Computed values

Compound & Symmetry & Functional & Stabilisation energy of the self-trapped hole relative to the delocalised hole [eV] & STH level depth [eV] \\
\hline
BaHSi2B2O8F & P1 & r2SCAN & 0.49 & 1.82 \\